According to HSE06-D3(BJ)//r2SCAN+rVV10, the reaction O-[C3H9Si]* + TaCl5 → O-TaCl4* + [C3H9Si]Cl at a full inhibitor layer of (dimethylamino)trimethylsilane (bound by SiMe3(NMe2) + H* → SiC3H9* + C2H7N; 2.8 per nm²), less one molecule per cell, on a-SiO2 with a surface OH coverage of 4.1 per nm² (surface cell area 1.45 nm²) (remark: not checked against measurements; one patch of a glass that a learned potential made; the slab has a lower form) has a transition-state level, with the zero of energy at the separated reactants of 0.88 eV, an energy barrier with respect to the adsorbed state of 1.82 eV, a ΔE, separated reactants → adsorbed products of -0.31 eV and a reaction energy from the separated reactants to the separated products of -0.46 eV.